DFT results

- tantalum phosphide (TaP) (I4₁md), isolated 0.57 nm thick (001) slab, 4-atomic-layer slab, asymmetrically terminated, topmost layer Ta: PBEsol on rescaled r2SCAN geometries (remark: not checked against measurements) excess energy over the bulk crystal (0 K) 0.948 eV/atom, excess energy per nominal surface area (0 K) 2.78 J/m²
- titanium disilicide (TiSi₂) (Fddd), free-standing wire, 0.56 nm across and running along [001],, crystal axes a, b, c in increasing length, each repeating unit containing 15 atoms as Ti₅Si₁₀: r2SCAN (remark: not checked against measurements; partly reconstructed from the ideal cut; magnetic here, unlike the bulk, perhaps spuriously) excess energy over the bulk crystal (0 K) 1.063 eV/atom, excess energy per nominal surface area (0 K) 1.70 J/m²
- copper dialuminide (CuAl₂) (I4/mcm), free-standing wire, 0.48 nm across and running along [001],, 6 atoms/cell, cell formula Al₄Cu₂: PBEsol on rescaled r2SCAN geometries (remark: not checked against measurements) excess energy over the bulk crystal (0 K) 1.198 eV/atom, excess energy per nominal surface area (0 K) 1.59 J/m²
- tungsten disilicide (WSi₂) (I4/mmm), free-standing wire, 0.77 nm across and running along [001],, 27 atoms/cell, cell formula W₉Si₁₈: RPBE on rescaled r2SCAN geometries (remark: not checked against measurements; run without spin, though it may be magnetic) excess energy over the bulk crystal (0 K) 0.940 eV/atom, excess energy per nominal surface area (0 K) 2.11 J/m²
- nickel monosilicide (NiSi) (Pnma), free-standing wire, 0.47 nm across and running along [001],, 8 atoms/cell, cell formula Ni₄Si₄: RPBE on rescaled r2SCAN geometries (remark: not checked against measurements) excess energy over the bulk crystal (0 K) 1.124 eV/atom, excess energy per nominal surface area (0 K) 1.71 J/m²
- ruthenium monosilicide (RuSi) (Pm-3m), isolated 0.41 nm thick (110) slab, 2 monolayers: RPBE on rescaled r2SCAN geometries (remark: not checked against measurements) excess energy over the bulk crystal (0 K) 0.617 eV/atom, excess energy per nominal surface area (0 K) 1.61 J/m²
- tantalum metal (Ta) (Im-3m), isolated 1.17 nm thick (110) slab, 5 monolayers: r2SCAN (remark: not checked against measurements) excess energy over the bulk crystal (0 K) 0.492 eV/atom, excess energy per nominal surface area (0 K) 2.55 J/m²
- nickel disilicide (NiSi₂) (Fm-3m), isolated 3.11 nm thick (111) slab, atomic layers: 30, termination: Si on Ni (both surfaces), as-cut outer layer spacing: 0.78 Å: RPBE on rescaled r2SCAN geometries (remark: not checked against measurements) excess energy over the bulk crystal (0 K) 0.048 eV/atom, excess energy per nominal surface area (0 K) 0.89 J/m²
- scandium trialuminide (Al₃Sc) (Pm-3m), isolated 0.94 nm thick (111) slab, 4 monolayers: RPBE on rescaled r2SCAN geometries (remark: not checked against measurements) excess energy over the bulk crystal (0 K) 0.262 eV/atom, excess energy per nominal surface area (0 K) 1.13 J/m²
- TaAs (I41md), free-standing 0.69 nm thick (100) film, 4 atomic layers: r2SCAN (remark: not checked against measurements) excess energy over the bulk crystal (0 K) 0.737 eV/atom, excess energy per nominal surface area (0 K) 2.34 J/m²
- elemental silver (Ag) (Fm-3m), isolated 1.23 nm thick (100) slab, 6 monolayers: PBEsol on rescaled r2SCAN geometries (remark: not checked against measurements) excess energy over the bulk crystal (0 K) 0.188 eV/atom, excess energy per nominal surface area (0 K) 1.10 J/m²
- niobium disilicide (NbSi₂) (P6₂22), isolated 0.37 nm thick (10-10) slab, 5-layer slab, Si-terminated on both sides, outermost Si–Si interlayer spacing 0.66 Å before relaxation: r2SCAN (remark: not checked against measurements) excess energy over the bulk crystal (0 K, surplus atoms referred to diamond Si) 0.826 eV/atom, excess energy per nominal surface area (0 K, surplus atoms referred to diamond Si) 1.67 J/m²
- niobium metal (Nb) (Im-3m), free-standing wire, 0.49 nm across and running along [111],, periodic cell containing 3 atoms: RPBE on rescaled r2SCAN geometries (remark: not checked against measurements) excess energy over the bulk crystal (0 K) 2.093 eV/atom, excess energy per nominal surface area (0 K) 2.23 J/m²
- IrAl (Pm-3m), isolated 1.48 nm thick (110) slab, 7 monolayers: r2SCAN (remark: not checked against measurements) excess energy over the bulk crystal (0 K) 0.225 eV/atom, excess energy per nominal surface area (0 K) 1.99 J/m²
- CoSi2 (Fm-3m), free-standing 1.04 nm diameter [100] nanowire, 36 atoms per repeat, as Co12Si24: r2SCAN (remark: not checked against measurements; magnetic here, unlike the bulk, perhaps spuriously) excess energy over the bulk crystal (0 K) 0.623 eV/atom, excess energy per nominal surface area (0 K) 2.07 J/m²
- cobalt (Co) (P6₃/mmc), isolated 2.97 nm thick (0001) slab, 15 monolayers: r2SCAN on rescaled PBEsol geometries (remark: not checked against measurements) excess energy over the bulk crystal (0 K) 0.097 eV/atom, excess energy per nominal surface area (0 K) 2.19 J/m²
- rhodium aluminide (RhAl) (Pm-3m), isolated 1.05 nm thick (110) slab, 5 monolayers: r2SCAN (remark: not checked against measurements) excess energy over the bulk crystal (0 K) 0.315 eV/atom, excess energy per nominal surface area (0 K) 2.01 J/m²
- osmium (Os) (P6₃/mmc), isolated 0.71 nm thick (10-10) slab, 6-atomic-layer slab, Os-terminated on both sides with an unrelaxed first interlayer spacing of 0.79 Å: r2SCAN (remark: not checked against measurements; magnetic here, unlike the bulk, perhaps spuriously) excess energy over the bulk crystal (0 K) 0.892 eV/atom, excess energy per nominal surface area (0 K) 3.62 J/m²
- niobium arsenide (NbAs) (I4₁md), isolated 1.18 nm thick (001) slab, 8-atomic-layer slab, asymmetrically terminated, topmost layer Nb: RPBE on rescaled r2SCAN geometries (remark: not checked against measurements) excess energy over the bulk crystal (0 K) 0.326 eV/atom, excess energy per nominal surface area (0 K) 1.71 J/m²
- cobalt monosilicide (CoSi) (P2₁3), isolated 1.24 nm thick (110) slab, slab of 24 atomic layers with two silicon-terminated surfaces, each cleaved 0.58 Å above the subsurface Co/Si layer: PBEsol on rescaled r2SCAN geometries (remark: not checked against measurements) excess energy over the bulk crystal (0 K) 0.254 eV/atom, excess energy per nominal surface area (0 K) 2.40 J/m²
- NbP (I41md), free-standing 0.93 nm diameter [110] nanowire, 20 atoms per repeat, as Nb10P10: r2SCAN (remark: not checked against measurements; partly reconstructed from the ideal cut; magnetic here, unlike the bulk, perhaps spuriously) excess energy over the bulk crystal (0 K) 0.948 eV/atom, excess energy per nominal surface area (0 K) 2.19 J/m²
- nickel monoaluminide (NiAl) (Pm-3m), free-standing wire, 1.46 nm across and running along [110],, 58 atoms/cell, cell formula Al₂₉Ni₂₉: r2SCAN (remark: not checked against measurements) excess energy over the bulk crystal (0 K) 0.466 eV/atom, excess energy per nominal surface area (0 K) 2.33 J/m²
- Ir (Fm-3m), free-standing 2.32 nm thick (110) film, 17 atomic layers: RPBE on rescaled r2SCAN geometries (remark: not checked against measurements) excess energy over the bulk crystal (0 K) 0.206 eV/atom, excess energy per nominal surface area (0 K) 2.62 J/m²
- tungsten carbide (WC) (P-6m2), isolated 0.73 nm thick (11-20) slab, 5 monolayers: PBEsol on rescaled r2SCAN geometries (remark: not checked against measurements) excess energy over the bulk crystal (0 K) 0.738 eV/atom, excess energy per nominal surface area (0 K) 4.16 J/m²
- rhodium metal (Rh) (Fm-3m), free-standing wire, 0.44 nm across and running along [110],, periodic cell containing 3 atoms: PBEsol on rescaled r2SCAN geometries (remark: not checked against measurements; the relaxation wasn't fully converged) excess energy over the bulk crystal (0 K) 2.352 eV/atom, excess energy per nominal surface area (0 K) 3.07 J/m²
- PtAl (P2₁3), free-standing wire, 1.2 nm across and running along [100],, 38 atoms/cell, cell formula Al₁₉Pt₁₉: r2SCAN (remark: not checked against measurements) excess energy over the bulk crystal (0 K) 0.567 eV/atom, excess energy per nominal surface area (0 K) 1.88 J/m²
- copper (Cu) (Fm-3m), free-standing wire, 0.85 nm across and running along [111],, periodic cell containing 31 atoms: PBEsol on rescaled r2SCAN geometries (remark: not checked against measurements) excess energy over the bulk crystal (0 K) 0.679 eV/atom, excess energy per nominal surface area (0 K) 2.05 J/m²
- MoSi2 (I4/mmm), free-standing 0.8 nm diameter [100] nanowire, 12 atoms per repeat, as Mo4Si8: r2SCAN (remark: not checked against measurements) excess energy over the bulk crystal (0 K) 1.114 eV/atom, excess energy per nominal surface area (0 K) 2.66 J/m²
- cobalt aluminide (CoAl) (Pm-3m), isolated 1.4 nm thick (110) slab, 7 monolayers: RPBE on rescaled PBEsol geometries (remark: not checked against measurements) excess energy over the bulk crystal (0 K) 0.204 eV/atom, excess energy per nominal surface area (0 K) 1.96 J/m²
- ruthenium aluminide (RuAl) (Pm-3m), isolated 1.94 nm thick (100) slab, atomic layers: 13, termination: Al on both faces: PBEsol on rescaled r2SCAN geometries (remark: not checked against measurements) excess energy over the bulk crystal (0 K, surplus atoms referred to Al metal) 0.070 eV/atom, excess energy per nominal surface area (0 K, surplus atoms referred to Al metal) 0.82 J/m²
- ruthenium metal (Ru) (P6₃/mmc), isolated 2.99 nm thick (0001) slab, 14 monolayers: r2SCAN (remark: not checked against measurements) excess energy over the bulk crystal (0 K) 0.161 eV/atom, excess energy per nominal surface area (0 K) 2.84 J/m²
- tungsten (W) (Im-3m), isolated 0.22 nm thick (110) slab, 1 ML thick: r2SCAN (remark: not checked against measurements) excess energy over the bulk crystal (0 K) 3.575 eV/atom, excess energy per nominal surface area (0 K) 4.02 J/m²